Computed values

crystal & case & theory & remark & result \\
\hline
the aqueous cleavage of the Si-H bond of Si(BH3⁻)(SiH3)(OH)-H (a cluster model of silicon with boron) by F⁻ & 3 further explicit waters, etchant at 1 mol/L, associative path & PBE0-D3(BJ)/SMD//B3LYP-D4 & this method missed its lab check; continuum solvation is poor at so high a charge & ΔG(separated reactants → reactant complex) at 25 °C 23.1 kJ mol⁻¹; G(TS1) − G(separated reactants) for Si–F formation at 25 °C 110.8 kJ mol⁻¹; Gibbs free energy of the intermediate (adduct) relative to the separated reactants at 25 °C 94.8 kJ mol⁻¹; G(TS2) − G(separated reactants) for Si–H cleavage with 2 H transfers at 25 °C 104.2 kJ mol⁻¹; Gibbs energy ΔG of the post-reactive complex relative to the reactants at infinite separation (25 °C) -19.7 kJ mol⁻¹ \\
Sc-substituted anatase TiO$_{2}$ with 2 Sc on the Ti sublattice and 1 vacancy on the O sublattice per 12 f.u. & lowest arrangement found, stress-free, space group P1 & r2SCAN+rVV10 & not checked against measurements & theoretical E$_{gap}$ 3.1 eV \\
the gas-phase dissociative ionization e⁻ + GeMe3(Me-amd) → GeMe2(Me-amd)⁺ + CH3 + 2 e⁻ & Me-amd: N,N'-dimethylacetamidinato & ωB97M-V//ωB97X-D3(BJ) & not checked against measurements & thermochemical threshold at 0 K 7.69 eV \\
wurtzite AlN with Mg on 16.7% of the cation sites and Zr on 16.7% of the cation sites & stress-free, one quasi-random Al32Mg8Zr8N48 cell, single domain & r2SCAN+rVV10 & this method missed its lab check & piezoelectric charge constant d33 16.5 pm/V; piezoelectric charge constant d31 -6.1 pm/V; piezoelectric charge constant d15 -3.1 pm/V; d33,f piezo coefficient of a clamped thin film (c-axis direction) 10.17 pm/V \\
gaseous MnCp2 & name: bis(cyclopentadienyl)manganese & ωB97M-V//ωB97X-D3(BJ) & far from the other functionals; a ground state's spin is unsure & adiabatic ionisation potential (AIP) 6.28 eV \\
pristine W(110) & reaction WCl5 → WCl4* + Cl* at a full inhibitor layer of (dimethylamino)trimethylsilane (bound by SiMe3(NMe2) → SiC5H14N* + ½ H2; 2.0 per nm²), 1.48 nm² cell, gas at 10 Pa & transition-state theory on r2SCAN+rVV10 & not checked against measurements; from a constrained structure, not a true saddle; other bonds change too; the inhibitors move aside, over an unknown barrier; with estimated vibrations & log10 of the reverse rate constant in s⁻¹ at 400 °C 8.4 \\
B2 adsorbed on the Ru (10$\bar{1}$5) facet & - & RPBE//rev-vdW-DF2 & the same calculation in rev-vdW-DF2 missed its lab check; some starts fell apart, so it may be short-lived & formation energy relative to BH$_{3}$(g) and H$_{2}$(g) -2.33 eV \\
Si (Fd-3m) with Bi on 1.85% of the Si sites (9.2×10²⁰ cm⁻³) & periodic array of neutral dopants, at the undoped r2SCAN lattice, no spin-orbit coupling & TASK on r2SCAN geometries & the same calculation in HSE06 missed its lab check & theoretical bandgap shift of the undoped host with the same number of added electrons and a uniform compensating background -0.021 eV; electron optical mass in the jellium-doped pure host at equal carrier density 0.352 m_e; unscreened plasma frequency of the undoped host with the same number of electrons in a jellium background 1.90 eV \\
the gas-phase dissociation Ta(NtBu)(NEt2) → Ta(NEt2) + NtBu & - & PBE0-D3(BJ)//ωB97X-D3(BJ) & not checked against measurements & bond dissociation energy at 0 K 5.85 eV \\
dissociation of gaseous V(OH)$_{3}$⁻ into V(OH)$_{2}$ and OH⁻ & - & ωB97M-V//ωB97X-D3(BJ) & not checked against measurements & E$_{diss}$ at 0 K 3.06 eV \\
atomic Cl adsorbed on hydroxylated α-Al2O3(0001), with 15.3 bridging OH per nm² & coverage 0.73 per nm² & RPBE-D3//r2SCAN+rVV10 & not checked against measurements & energy of adsorption, negative when adsorption is favorable -1.08 eV; E$_{ad}$ referenced to 0.5 Cl$_{2}$ 0.21 eV \\
gas-phase ion-pair formation e⁻ + BMe2(iPr) → BMe(iPr)⁺ + CH3⁻ + e⁻ & - & B2GP-PLYP-D3(BJ)//ωB97X-D3(BJ) & not checked against measurements & thermochemical threshold at 0 K 10.18 eV \\